First-principles data

LDA predicts that held-flat layered hexagonal AlN with As on the anion site at 2.08% occupancy (stress-free, Al48N47As cell) (remark: not checked against measurements) has an energy relative to the wurtzite phase of 213.7 meV per formula unit.

RPBE//rev-vdW-DF2 predicts that the step Ir(CH2CHCH2)3* + O* → Ir(CH2CHCH2)2(CH2CHCH)* + OH* on Ir(111) with a preadsorbed O coverage of 7.4 nm⁻² (1.61 nm² cell) (remark: the barrier may be far too high, as the path may not begin at the reactant's lowest pose; it binds differently on the clean surface; the clean surface's cell may differ in width) has an energy of the transition state less that on the clean surface, both relative to the gas of 1.52 eV.

r2SCAN gives WC (tungsten carbide) (P-6m2, hexagonal) (WC-type structure, under a constant hydrostatic pressure of 8 GPa, in shear on (0001) along [1-100], other stresses relaxed, stress and strain counted from the hydrostatic state) a lowest phonon frequency (over a small supercell's wavevectors without the translations, negative if imaginary, at 14% shear strain) of 4.09 THz.

r2SCAN predicts that an O atom (neighbours Ga at 1.83 Å (which has 4 O), Ga at 1.85 Å (3 O), Ga at 1.90 Å (5 O); 3.36 Å from the defect) at an O vacancy holding one H (charge 0; as H on metal; the missing O was bonded to 3 Ga; nearest metals Ga at 1.6 Å, Ga at 1.7 Å, Ga at 2.3 Å, Ga at 3.3 Å and Ga at 3.4 Å) in a-GaZnO (Ga:Zn = 5:1) (remark: not checked against measurements; a learned potential made the glass; this form is never the stable one in HSE06) has an isotropic ¹⁷O hyperfine coupling of -64.7 MHz, a principal ¹⁷O hyperfine value (smallest in size) of -53.7 MHz, a principal ¹⁷O hyperfine value (middle in size) of -54.0 MHz and a principal ¹⁷O hyperfine value (largest in size) of -86.4 MHz.

HSE06 gives the S(O)–V(Ga) complex in β-gallium oxide (C2/m, monoclinic) (on the Ga site with 4 O neighbours at a mean 1.84 Å and the O site with 3 Ga neighbours at a mean 1.91 Å, net spin 0 μB at charge -1 and 1 μB at charge -2, in a metastable form at charge -1) (remark: the same atoms are lower as another defect; a lower electronic state was found; one charge is never the lowest (negative U); the host also self-traps holes; such energies were too low in their lab check) a vertical emission energy if radiative (hole capture at charge -2) of 0.51 eV.

rev-vdW-DF2 predicts that the reaction HfH(cyclo[CCHCHCHCH])CpCl* → HfHCpCl* + cyclo[CCHCHCHCH]* on Hf/N-terminated HfN(100) (remark: this method puts whole depositions too far uphill) has a reaction energy (each species adsorbed separately) of 0.64 eV.

r2SCAN with half a core hole predicts that an O atom (neighbours Zn at 1.92 Å (which has 4 O), Ga at 1.94 Å (5 O), Zn at 1.96 Å (4 O), Zn at 2.09 Å (4 O)) in amorphous mixed oxide of indium, gallium and zinc in the atomic proportions 1:3:6 (defect-free, quenched sample 7, 1 eV broadening, energy scale calibrated to ZnO's measured peak) (remark: such values missed their lab check; a learned potential made the glass) has an onset of the O K-edge absorption (where the cross-section reaches 0.25 Mb) of 532.07 eV, a centroid of the O K-edge absorption (over 528 to 548 eV) of 539.44 eV, a peak energy of the O K-edge absorption (1st of 4 peaks) of 535.0 eV, a peak energy of the O K-edge absorption (2nd of 4 peaks) of 537.6 eV, a peak energy of the O K-edge absorption (3rd of 4 peaks) of 540.4 eV and a peak energy of the O K-edge absorption (4th of 4 peaks) of 544.4 eV.

HSE06 ΔSCF on r2SCAN+rVV10 geometries predicts that a Ge atom (in C8H24GeO2SbSi2; bonded to 2 O and Sb, and to O of the surface) of the adsorbed product of the step O-Ge(OMe)3* + Sb(SiMe3)3 → O-Ge(OMe)2(Sb(SiMe3)2)* + SiMe3(OMe) (earlier: Ge(OMe)4 binds at O-H and loses OMe as MeOH) on α-cristobalite SiO2(101) with 4.9 single silanols per nm² (coverage 0.61 per nm²) (remark: not checked against measurements; a 3p hole stands in for the 3d one; the product may have lower forms; less sure, as electrons probably drifted into a level that the hole pulls down) has a core-level Ge 3d5/2 binding-energy shift (relative to Ge bonded to 4 O in gaseous Ge(OMe)4) of -0.41 eV.